We ran DFT (LDA) on Fe2CoNi intermetallic (Cmcm) and found that its net moment is 1.9 μB per atom.
When the (11-20) face of NbP (niobium monophosphide) (P-6m2) (d_slab = 6.6 Å) is calculated with DFT-r2SCAN, the mean distance to the nearest neighbour is 2.472 Å, the distance between the film's outermost nuclei is 5.000 Å and the shortest distance between two atoms is 2.444 Å.
We ran DFT-PBEsol on the (010) face of Cs2O6BrCl (Cm) (d_slab = 9.6 Å) and found that its surface energy is 0.2 J/m².
We ran DFT-PBEsol on the (11-20) face of scandium aluminum nitride (ScAlN2) (P3m1) (d_slab = 8.3 Å) and found that its mean distance to the nearest neighbour is 1.902 Å, its distance between the film's outermost nuclei is 6.903 Å and its shortest distance between two atoms is 1.811 Å.
We ran DFT-PBE on a Co_{Cu} center (12-fold site) in cuprostibite (dicopper antimonide) (-1.5% (001) epitaxial strain, dopant fraction 1/16) and found that its substitution energy is 0.0 eV.
When the (001) surface of Ge2Si3 (C2/m) (16.0 Å film, hydrogen-capped) is calculated with PBE0@PBE, the electron affinity is 3.2 eV.
When Bi substituting for W (site 2 of 2) in TaNbW2S8 (P1) (1 in 4) is calculated with PBE+D3(BJ), the lattice constant a is 3.332 Å, the lattice constant b is 5.738 Å, the lattice constant c is 12.42 Å, the mean distance from the doped site to its 6 nearest neighbours is 2.666 Å and the change in volume per atom is 5.478 %.
We ran DFT-PBEsol on a (110) film of CoFe (about 12 Å thick, with Al for the outermost Fe) and found that its net moment is 1.5 μB per atom.
We ran MACE-MPA-0 (machine-learned potential) on Ta2NbAlCN3 (Pmm2) and found that its volume is 11 Å³ per atom.
We ran LDA (VWN) on a sheet of WSSe (P-3m1) (2 layers) and found that its mean electron mass is 0.56 electron masses.
We ran DFT (LDA) on the (100) face of hafnium tantalum silicide (HfTaSi4) (Pmma) (d_slab = 3.6 Å) and found that its mean distance to the nearest neighbour is 2.465 Å, its distance between the film's outermost nuclei is 2.157 Å and its shortest distance between two atoms is 2.382 Å.
We ran DFT-PBE on the (001) face of ZnSnO3 (zinc tin trioxide) (C2/m) (d_slab = 17.6 Å) and found that its ionization potential is 7.6 eV.
We ran DFT-PBE on Ni3SO6 (R3) and found that its calculated widest gap near the Fermi level is 0.502 eV and its calculated gap between filled and empty levels is 0.502 eV.
We ran DFT-PBE on a Na_{Li} center in lithium niobium tungsten oxide (LiNbWO6) (R3) (sublattice concentration 1/4) and found that its calculated widest gap near the Fermi level is 2.638 eV and its calculated gap between filled and empty levels is 2.638 eV.
When the (010) face of TaMo4 intermetallic (Fmmm) (d_slab = 8.9 Å) is calculated with DFT (LDA), the surface energy is 3.1 J/m².
When the (11-20) face of MgPbSeTe (R3m) (d_slab = 8.5 Å) is calculated with PET-MAD-S 1.6 (machine-learned potential), the surface energy is 0.3 J/m².